According to r²SCAN, VTa3Ti4 (Im-3m, no. 229) has a formation energy of 0.13 eV/atom.

According to r²SCAN, TcMnSr2O6 (Fm-3m, no. 225) has a formation energy of -2.50 eV/atom.

At the r²SCAN level, CuNaK2H6 (I4/mmm, no. 139) shows a V/N of 14.2 Å^3/atom.

According to r²SCAN, MoCs2Se4 (I4_1/a, no. 88) has a V/N of 56.8 Å^3/atom.

At the HSE06 level, AuCuI4 (P2/c, no. 13) shows a calculated minimum vertical gap between the valence and conduction bands of 0.59 eV, a density of 5.22 g/cm3 and an energy above the convex hull of competing phases of 21 meV atom⁻¹.

According to GGA-PBE, BeScSi (P6_3/mmc, no. 194) has a formation energy of -0.60 eV/atom.

According to r2SCAN+U, NiCuNaF6 (Pc, no. 7) has a density of 4.08 g/cm3 and an energy above the convex hull of competing phases of 12 meV atom⁻¹.

At the r²SCAN level, Au2Li2Si (Fdd2, no. 43) shows a total magnetic moment per atom of 0.00 μB per atom.